At the RPBE level, interstitial O at the (112)[1-10] symmetric tilt grain boundary in C11b MoSi2 (1.22 solute atoms per nm²) (remark: not checked against measurements) shows a segregation energy from the same sort of site in bulk MoSi2 (negative if bound) at the most stable site of -1.64 eV.